1. monoclinic wolframite NbO4Sc: r2SCAN meta-GGA magnetic moment per atom 0.00 Bohr magnetons per atom
2. scheelite O4ScV: r²SCANh magnetic moment per atom 0.00 Bohr magnetons per atom
3. Ba4B2ON4 in Cmce: r2SCAN meta-GGA magnetic moment per atom 0.00 Bohr magnetons per atom
4. Na6OTe2 in Fm-3m: r²SCAN+rVV10 magnetic moment per atom 0.00 Bohr magnetons per atom
5. NdFe4Al8 in I4/mmm: r2SCAN meta-GGA (remark: 4f moments left out; the magnetic order is undecided) magnetic moment per atom 0.57 Bohr magnetons per atom
6. Ag6F12V in R-3: r2SCAN meta-GGA (remark: the magnetic order is undecided) magnetic moment per atom 0.05 Bohr magnetons per atom
7. CuFe2O12V3 in P-1: r²SCAN+U magnetic moment per atom 0.00 Bohr magnetons per atom
8. AgBSe2 in I-42d: HSE06+D3 magnetic moment per atom 0.00 Bohr magnetons per atom
9. Al2O7SiSr2 in Cmm2: r2SCAN meta-GGA magnetic moment per atom 0.00 Bohr magnetons per atom
10. Fe5O8Si in R3m: r²SCAN+U magnetic moment per atom 0.86 Bohr magnetons per atom
11. Cl4In2Mg in Pbam: r2SCAN meta-GGA magnetic moment per atom 0.00 Bohr magnetons per atom
12. Ca4As2S in I-42d: r2SCAN meta-GGA magnetic moment per atom 0.00 Bohr magnetons per atom
13. ThRu in Cmcm: r2SCAN meta-GGA magnetic moment per atom 0.00 Bohr magnetons per atom
14. LaNiSn3 in Cmmm: r²SCAN+rVV10 magnetic moment per atom 0.00 Bohr magnetons per atom
15. DyInPd in P-62m: r2SCAN meta-GGA (remark: 4f moments left out) magnetic moment per atom 0.00 Bohr magnetons per atom
16. CaN4Th3 in Pm-3m: r²SCAN+rVV10 magnetic moment per atom 0.00 Bohr magnetons per atom
17. wurtzite CSi: r²SCAN+rVV10 magnetic moment per atom 0.00 Bohr magnetons per atom
18. C2FLa2 in C2/m: r²SCAN+rVV10 magnetic moment per atom 0.00 Bohr magnetons per atom
19. GaLa2Ni in P2_1/m: r2SCAN meta-GGA magnetic moment per atom 0.00 Bohr magnetons per atom
20. CuRh2Ti in P4/mmm: r2SCAN meta-GGA magnetic moment per atom 0.00 Bohr magnetons per atom
21. LiSi3P3 in Pmc21: r2SCAN meta-GGA magnetic moment per atom 0.00 Bohr magnetons per atom
22. La4Sn3 in I-43d: r²SCAN+rVV10 magnetic moment per atom 0.00 Bohr magnetons per atom
23. CaP2Sr in P-62m: r²SCAN+rVV10 magnetic moment per atom 0.00 Bohr magnetons per atom
24. Cd5Se4Te in P3m1: r2SCAN meta-GGA magnetic moment per atom 0.00 Bohr magnetons per atom